DFT results

crystal  case  method  remark  energy of the most energetic F recoil in the target [eV]
fluorinated monoclinic HfO<sub>2</sub> ((-111) face) with 18.3 F per nm², after substitution of 2 F for O at 4.6 per nm²  one impact of a neutral 50 eV Ar atom, 0 K slab, normal-incidence trajectory whose line lies 0.85 Å from F 2.1 Å under the top and 1.61 Å from Hf 2.9 Å under the top  r²SCAN molecular dynamics  one trajectory, not a mean  14.73